Computed values

According to DD-PBE0 on HSE06 geometries, B_Si in 4H-SiC (4H polytype, charge 0, spin 1/2, on the hexagonal site of Si, about Cs symmetry, nucleus: Si with 4 C at 1.86 to 1.89 Å, 1.86 Å from the atom with the most spin) has a Voronoi atomic spin population ρ of 0.006 electrons.
At the DD-PBE0 on HSE06 geometries level, Ni_Si in diamond cubic Si (charge +1, spin 1/2, about C3v symmetry, nucleus: Si with 4 Si at 2.35 to 2.37 Å, 3.92 Å from the atom with the most spin, mean of 3 alike) (remark: sensitive to the k-mesh) shows a Voronoi atomic spin population ρ of 0.033 electrons.
According to DD-PBE0 on HSE06 geometries, Hf_Si in β-Si3N4 (charge -1, spin 1/2, about Cs symmetry, nucleus: Si with 4 N at 1.67 to 1.74 Å, 3.24 Å from the atom with the most spin) has a Voronoi atomic spin population ρ of 0.003 electrons.
According to PBEsol on HSE06 geometries, the C_Si-O_i associate in alpha-quartz SiO2 (charge +1, spin 1/2, about C1 symmetry, nucleus: Si with 4 O at 1.61 Å, 3.2 Å from the atom with the most spin) has a Voronoi atomic spin population ρ of 0.000 electrons.
At the PBEsol on HSE06 geometries level, the Mg_Hf-V_O associate in monoclinic HfO2 [P2_1/c] (charge +1, spin 1/2, on the O site with 3 Hf at a mean 2.08 Å, about C1 symmetry, nucleus: Hf with 7 O at 2.02 to 2.24 Å, 2.18 Å from the atom with the most spin) (remark: this charge is never the stable one) shows a Voronoi atomic spin population ρ of -0.009 electrons.
At the r2SCAN on HSE06 geometries level, C on Si's site next to interstitial H in zinc-blende SiGe [F-43m] (an ordered alloy, charge 0, spin 1/2, about C3v symmetry, nucleus: Si with 4 Ge at 2.35 to 2.40 Å, 2.35 Å from the atom with the most spin, mean of 3 alike) shows a Voronoi atomic spin population ρ of 0.017 electrons.